DFT results

DD-r2SCAN run on 4H-silicon carbide, Ti-vacancy pair (Ti(Si)–V(Si)), Si_h–Si_k site pair, M(q = -2) = 2 μ_B, M(q = -3) = 1 μ_B (remark: such values missed their lab check) finished: energy released on relaxing charge state -2 from the equilibrium geometry of charge state -3 to its own = 0.41 eV, SHR in charge state -2, from the geometry of charge state -3 = 6.8, effective phonon energy ħΩ in charge state -2, along the -2/-3 configuration coordinate = 53 meV, energy released on relaxing charge state -3 from the equilibrium geometry of charge state -2 to its own = 0.40 eV, SHR in charge state -3, from the geometry of charge state -2 = 6.6, effective phonon energy ħΩ in charge state -3, along the -2/-3 configuration coordinate = 54 meV
HSE06 run on beta-silicon nitride, C-C pair (C(Si)–C(Si)), overall spin moment 1 μB when the defect charge is +1, 0 μB when it is 0, metastable arrangement when it is 0 (remark: the pair isn't bound at some charges; such values missed their lab check) finished: energy released on relaxing charge state +1 from the equilibrium geometry of charge state 0 to its own = 0.96 eV, SHR in charge state +1, from the geometry of charge state 0 = 11, effective phonon energy ħΩ in charge state +1, along the +1/0 configuration coordinate = 79 meV, energy released on relaxing charge state 0 from the equilibrium geometry of charge state +1 to its own = 1.02 eV, SHR in charge state 0, from the geometry of charge state +1 = 11, effective phonon energy ħΩ in charge state 0, along the +1/0 configuration coordinate = 87 meV
r2SCAN run on silicon-I, Sb-Si pair (Sb(Si)–Siᵢ), total spin moment of 1 μB in the 0 charge state and 0 μB in the -1 charge state (remark: it has rearranged away from the named sites; such values missed their lab check) finished: energy released on relaxing charge state 0 from the equilibrium geometry of charge state -1 to its own = 0.03 eV, SHR in charge state 0, from the geometry of charge state -1 = 1.9, effective phonon energy ħΩ in charge state 0, along the 0/-1 configuration coordinate = 18 meV, energy released on relaxing charge state -1 from the equilibrium geometry of charge state 0 to its own = 0.03 eV, SHR in charge state -1, from the geometry of charge state 0 = 1.9, effective phonon energy ħΩ in charge state -1, along the 0/-1 configuration coordinate = 18 meV
r2SCAN run on monoclinic hafnium oxide, C-vacancy pair (C(O)–V(O)), O sites: CN = 3 to Hf, d_avg = 2.08 Å, and CN = 3 to Hf, d_avg = 2.08 Å, M = 1 μB (q = +3), 0 μB (q = +2), metastable at q = +2 (remark: it has rearranged away from the named sites; one charge is never the lowest (negative U); such values missed their lab check) finished: energy released on relaxing charge state +3 from the equilibrium geometry of charge state +2 to its own = 1.23 eV, SHR in charge state +3, from the geometry of charge state +2 = 41, effective phonon energy ħΩ in charge state +3, along the +3/+2 configuration coordinate = 25 meV, energy released on relaxing charge state +2 from the equilibrium geometry of charge state +3 to its own = 1.04 eV, SHR in charge state +2, from the geometry of charge state +3 = 36, effective phonon energy ħΩ in charge state +2, along the +3/+2 configuration coordinate = 23 meV
HISS run on HZO in No. 7, Ge-for-Hf substitution, total spin moment of 1 μB in the -1 charge state and 0 μB in the -2 charge state (remark: one charge is never the lowest (negative U); such values missed their lab check) finished: energy released on relaxing charge state -1 from the equilibrium geometry of charge state -2 to its own = 1.42 eV, SHR in charge state -1, from the geometry of charge state -2 = 27, effective phonon energy ħΩ in charge state -1, along the -1/-2 configuration coordinate = 47 meV, energy released on relaxing charge state -2 from the equilibrium geometry of charge state -1 to its own = 1.38 eV, SHR in charge state -2, from the geometry of charge state -1 = 29, effective phonon energy ħΩ in charge state -2, along the -1/-2 configuration coordinate = 43 meV